Computed values

[r2SCAN+rVV10] individual Ti adatom on Al(111) at +1.5% (tensile) in-plane biaxial strain: distance to the nearest Al atom (at the easiest hop's saddle) = 2.61 Å, height above the clean surface's outermost atom (at the easiest hop's saddle) = 2.01 Å, Bader charge (at the easiest hop's saddle) = 0.38 e, magnitude of its Hirshfeld spin moment (at the easiest hop's saddle) = 2.05 μB